According to r2SCAN (CP2K, on a learned potential's structure), Pt migrating via a 132° Si⁴⁺-O-Si⁴⁺ linkage (across linkage 18) in model A of the amorphous SiO2 network has an energy change in the hop of 0.547 eV and a migration barrier of 0.962 eV.

At the PET-MAD (a learned potential) level, O2 on an Os(0001)-supported Al monolayer precovered with 3/4 ML of oxygen shows a O2 dissociation barrier of 0.00 eV and a O2 dissociative adsorption energy of -12.4 eV.

At the HSE06 hybrid DFT level, As hopping along Si⁰-Si²⁺-O at a Si(111)/SiO2 interface, model A (entry 8: Si-Si 2.41 Å, Si-O-Si 130°) at -2.0% strain shows a formation energy relative to the atom in crystalline Si of 2.26 eV and an energy change in the hop of 0.875 eV.

At the a tunnelling model on r2SCAN (VASP, relaxed) level, P for Si in plane 4 (site 1, with 4 Si as neighbours) at a contact of amorphous Ti0.50Si0.50 on Si, sample 11 shows a log10 of the contact resistivity in Ω cm² of -9.45.

At the PET-MAD (a learned potential) level, a (10-15) grain boundary in Ru with C in hole 1 and S for its roomy atom and S for its tight atom shows a segregation energy per defect of -1.05 eV, a boundary energy of 0.163 J/m² and an excess volume of 1.06 Å.

According to HSE06 with spin–orbit coupling, the in-film In-on-Si substitution with 8 Ti and 2 Si neighbours at the a-Ti0.50Si0.50-on-Si contact (site 22, wide sample 4) has a segregation energy from the bulk of -0.646 eV and a shift of the electron barrier of -0.00902 eV.

At the PET-MAD (a learned potential) level, Pb hopping along O-Si⁴⁺-O at a Si(110)/SiO2 interface, model A (around 35: Si-O-Si 150° and 153°) at +2.0% strain shows a formation energy relative to the atom in crystalline Si of 1.73 eV and an energy change in the hop of 0.284 eV.

At the HSE06 with spin–orbit coupling level, the selenium dopant replacing silicon at film site 13, next to 6 Ti and 1 Si atoms, in sample 8 of an amorphous Ti0.50Si0.50 contact to silicon shows a segregation energy from the bulk of -2.10 eV and a shift of the electron barrier of 0.0394 eV.

At the PET-MAD (a learned potential, unrelaxed) level, Ga-doped a-Pt0.50Si0.50/Si contact sample 2 (dopant on Si site 1, layer 1, coordination: 2 Pt + 2 Si) shows a segregation energy from the bulk of 0.161 eV.

At the PET-MAD (a learned potential) level, Si hopping along O-Sn(for Si⁴⁺)-O at a Si(001)/SiO2 interface, model A (around 8: Si-O-Si 134° and 125°) at +0.7% strain shows a formation energy relative to the atom in crystalline Si of 2.56 eV and an energy change in the hop of -2.73 eV.

According to the mean of r2SCAN and BEEF-vdW, O2 on the bare Co(0001) surface strained by +4% has a O2 dissociation barrier of 0.00 eV, a O2 dissociative adsorption energy of -5.31 eV and a work function before O2 arrives of 4.78 eV.

At the PET-MAD (a learned potential) level, atomic oxygen on a +3% strained Hf(0001) surface shows a O adsorption energy at 1/4 ML of -7.51 eV, a O adsorption energy from 1/4 to 1/2 ML of -7.06 eV, a O adsorption energy from 1/2 to 1 ML of -6.54 eV and a upright O vibration at 1/4 ML of 460 cm⁻¹.

According to PET-MAD (a learned potential), the Ru(10-15) GB with C_i at sites 1 and 2 and C_Ru at the large-volume site has a segregation energy per defect of -0.438 eV, a boundary energy of 1.03 J/m² and an excess volume of 0.738 Å.

At the CCSD(T) at the basis limit level, the pathway for BF insertion into the H3C-SiH3 bond shows an insertion barrier of 140.34 kJ/mol, a reaction energy of -177.43 kJ/mol and a singlet-triplet gap of the attacker of 352.78 kJ/mol.

According to PET-MAD (a learned potential), a Σ9(114) grain boundary in Cu with S in hole 1 and its roomy atom taken out and its tight atom taken out has a segregation energy per defect of -0.271 eV and an excess volume of 1.26 Å.

According to PET-MAD (a learned potential), Ga hopping along O-Si⁴⁺-O at a Si(110)/SiO2 interface, model A (around 14: Si-O-Si 131° and 157°) at -1.2% strain has a formation energy relative to the atom in crystalline Si of 3.83 eV and an energy change in the hop of -3.19 eV.